Computed values

According to DFT (PBEsol), the band of the rock of GeH3 bonded to Ge (mixed with the motion of the slab's own bonds; one mode per cell) at the reacting site after the step Ge2H6(g) → Ge2H5* + H* (at two bonded surface atoms (bare Si and bare Si)) on otherwise H-covered Si(110) (1.3 nm² cell) (remark: not checked against measurements; the product may have lower forms) has an out-of-plane IR intensity per cell of 9.5 km/mol.
According to DFT-LDA, Y-doped monoclinic ZrO2 (P21/c) with Y on 12.5% of cation sites and charge-compensating vacancies on 3.12% of O sites (in-plane lattice fixed to the polar phase's (001) plane at -2% biaxial strain, most stable orientation of this phase, one Zr28Y4O62 special quasirandom structure) (remark: not checked against measurements) has a mean static k value at fixed strain of 18.2, a clamped static out-of-plane κ for the long axis along the film normal and the 2-fold axis in the film plane of 16.1, a mean high-frequency relative permittivity of 5.13, a lowest principal static κ at fixed strain of 16.0, an intermediate principal value of the clamped static dielectric tensor of 18.7 and a largest principal static dielectric constant at fixed strain of 20.0.
According to HSE06 on r2SCAN geometries, an In atom (bonded to 6 O; 3.84 Å from the defect) at interstitial H (charge -1; as H on metal; nearest metals Zn at 1.6 Å, In at 2.2 Å, Zn at 2.4 Å, Zn at 3.1 Å and In at 3.3 Å) in amorphous indium zinc oxide with an atomic In:Zn ratio of 1:2 (remark: such values missed their lab check, which had only other elements; a learned potential made the glass; usually not the lowest form at this charge) has a ¹¹⁵In quadrupolar coupling constant C_Q of 106 MHz.
According to RPBE//rev-vdW-DF2, SiFI2 on the Si/Ti-terminated (0001) surface of Ti5Si3 (remark: the same calculation in rev-vdW-DF2 missed its lab check; the program warned about an electronic state) has a formation energy w.r.t. HF(g) + SiH4(g) + HI(g) + H2(g) of -3.92 eV.